DFT results

PET-MAD-S 1.6 (machine-learned potential) predicts that trigonal ordered Ta0.5Nb0.5N in P3m1 (ε_[11-20] = -2%, uniaxial) has a mean atomic volume of 10.5 Å³/atom. MACE-MPA-0 (machine-learned potential) gives tetragonal CaCu2O4 in I41/a a mean atomic volume of 11.5 Å³/atom. PBE predicts that triclinic Bi3AsO7 in P-1 ((001) in-plane biaxial strain of -0.5%) has a maximum first-shell bond length around arsenic of 2.000 angstrom and an εzz (z normal to the (001) plane) of 0.322 %. PBE+D3(BJ) gives hexagonal ordered W0.5Mo0.5S2 in P-6m2 (ε_[1-100] = -1%, uniaxial) an E_strain of 1.385 meV per atom and a uniaxial stress (tension positive) of -2.394 GPa.